a-InGaZnO4 (cooling rate 3 K/ps), O atom (bonded to 1 In, 1 Ga and 1 Zn; 2.86 Å from the defect) at interstitial H (charge -1; as a hydroxyl; nearest metals Ga at 2.4 Å, Ga at 2.5 Å, Zn at 2.5 Å, Ga at 2.8 Å and In at 2.8 Å) by HSE06 on r2SCAN geometries (remark: such values missed their lab check; a learned potential made the glass; the structure isn't a minimum in HSE06; metals trap two of the electrons, and in HSE06 such forms are almost never as stable as charge +1; includes a lasting rearrangement of the glass) → NQCC C_Q for ¹⁷O 5.04 MHz